First-principles data

MEAM (force field) predicts that Ca4Mg (I4/m) (remark: without LO-TO splitting) has a highest phonon wavenumber at q = 0 (without LO–TO splitting) of 174 cm^-1.
PET-OMat-S (machine-learned potential) gives a Na substitutional on Ta (Na_Ta) in C15 TaCr2 (1 in 8) a substitutional energy of 4.38 eV.
PBEsol predicts that an Au substitutional on Cu (Au_Cu) (next to 2 Al, 8 Cu and 2 Ni) in NiCu6Al (P4/mmm) (1 in 24) has a density of states within about 0.4 eV of the Fermi energy of 0.381 states/eV per atom.
LDA gives a Ga substitutional on Si (Ga_Si) in BaZnSi (P6_3/mmc) (12.5% Ga) a density of states within about 0.4 eV of the Fermi energy of 0.518 states/eV per atom.
PBEsol gives the CrFe5Ni6 (100) surface (C2/m) (6.1 Å film) (remark: doubtful) a γ_surf of 2.48 J/m^2.
rMS-RPBEl gives Pb substituting for As (3-fold site) in As3Se2 (R-3m) (1 in 21) (remark: doubtful: it includes the strain energy of another functional's geometry) a substitutional energy of -0.59 eV.
r²SCAN+D3(BJ)-ATM gives the CdHgTe2 (110) surface (I-42d) (9.2 Å film) an ionization potential (IP) of 5.31 eV.
HSE12s gives the Bi3AsSe3 (010) surface (P2_1/m) (6.3 Å film) a calculated energy gap of 0.21 eV.
LDA predicts that W4MoS6Te4 (Cm) (remark: doubtful: it includes the strain energy of another functional's geometry) has a heat of formation of -0.66 eV atom⁻¹.
evGW0@r²SCAN gives an atomically thin sheet of BiScTe3 (R3m) (1 layer) a calculated minimum direct band gap of 1.045 eV.
r2SCAN gives neutral antisite Te on the In sublattice (Te_In) in In2TeSe (R-3m) (28-atom cell) a density of states within about 0.4 eV of the Fermi energy of 0.426 states/eV per atom.
r2SCAN predicts that a W substitutional on Ca (W_Ca) in CaCuO2 (P4/mmm) (12.5% W) has a density of states within about 0.4 eV of the Fermi energy of 0.303 states/eV per atom.
r2SCAN gives the MgYSn2 (100) surface (I4/mmm) (6.8 Å film) a γ_surf of 0.69 J/m^2.
r²SCAN+D3(BJ)+SOC gives an atomically thin sheet of InGa5Te3Se3 (Cm) (1 layer) (remark: doubtful) an ionization potential (IP) of 5.27 eV.
MS-PBEl gives a film with its surfaces parallel to the (110) planes of lithium chloride (LiCl) (about 12 Å thick) an ionization potential (IP) of 5.99 eV.
r2SCAN gives a Pd substitutional on Rh (Pd_Rh) in L12 NbRh3 (16.7% Pd) a unit cell dimension a of 3.881 Å, an average of the 12 shortest interatomic distances from the doping site of 2.744 Å and a per-atom volume change ΔV/V_0 of 0.898 %.
r2SCAN predicts that the K2NaNbO4 (100) surface (I-4) (5.7 Å film) (remark: doubtful: it includes the strain energy of another functional's geometry) has a γ_surf of 0.21 J/m^2.
HSE06 gives Sr7CaSb2As2 (Imma) (far pair) a density of states within about 0.4 eV of the Fermi energy of 0.409 states/eV per atom.
PBEsol gives Cs2LiAgBr4 (P4mm) an elastic stiffness coefficient c44 of 3.67 GPa, a median energy of optical transitions of 7.820 eV, a Poisson's ratio from the Hill-averaged bulk and shear moduli of 0.361 and a reciprocal of the direction-averaged inverse hole effective mass of 0.937 m_e.
HSE06 predicts that the (110) surface of Y5RhAu4 (P4/mmm) (7.5 Å film) has a density of states within about 0.2 eV of the Fermi energy of 0.603 states/eV per atom.
HSE06 predicts that a Re substitutional on Zn (Re_Zn) in hexagonal zinc monosulfide (1 in 24) has a calculated largest spacing between adjacent energy levels near the Fermi level of 1.440 eV, a calculated highest occupied to lowest unoccupied eigenvalue gap of 1.086 eV, a M_tot per cell of 1 μ_B and a largest local magnetic moment (spin contribution) of 0.647 μ_B. Experiment gives undoped ZnS (2H, P63mc) a band gap of 3.91 eV (2 K, gap at Gamma).
r2SCAN gives an Al substitutional on In (Al_In) in WIr2In (P4/mmm) (1 in 8) a density of states within about 0.4 eV of the Fermi energy of 0.440 states/eV per atom.
optB88-vdW gives Pd3In (Pm-3m) a density of states within about 0.4 eV of the Fermi energy of 0.733 states/eV per atom.
r²SCANh predicts that Re substituting for Ru in Ba3LaRu2O9 (P63/mmc) (1 in 4) has a calculated largest spacing between adjacent energy levels near the Fermi level of 0.656 eV, a calculated highest occupied to lowest unoccupied eigenvalue gap of 0.000 eV, a M_tot per cell of 5 μ_B and a largest local magnetic moment (spin contribution) of 1.399 μ_B.
SCAN predicts that the (101) surface of rutile SnO2 (P42/mnm) (5.3 Å film) (remark: doubtful: it includes the strain energy of another functional's geometry) has a γ_surf of 1.71 J/m^2.
HSE06 predicts that the Ti2TaMo6 (001) surface (C2/m) (8.2 Å film) has a WF of 3.71 eV.
HSEsol gives Tl substituting for Al in AuAl (Pnma) (6.25% Tl) a density of states within about 0.4 eV of the Fermi energy of 0.200 states/eV per atom.
HISS predicts that the neutral Te self-interstitial (Te_i) in Nb2W2STe7 (P3m1) (36-atom cell) (remark: doubtful: the cell, or its vacuum, may be too small for this result) has a density of states within about 0.4 eV of the Fermi energy of 0.309 states/eV per atom.
TM gives the (11-20) surface of KYO2 (P63/mmc) (3.4 Å film) a calculated minimum direct band gap of 2.324 eV.
HISS+SOC gives the Nb4W3 (0001) surface (R-3m) (19.4 Å film) a calculated energy gap of 0.00 eV.
PBEsol gives the La3ScZn4 (110) surface (P4/mmm) (12.3 Å film) a γ_surf of 0.95 J/m^2.
r2SCAN gives neutral antisite Ru on the Ti sublattice (Ru_Ti) (site 2 of 4) in Ti3Ru2 (P4/mmm) (40-atom cell, Ru-rich) a formation energy E_f of -2.12 eV.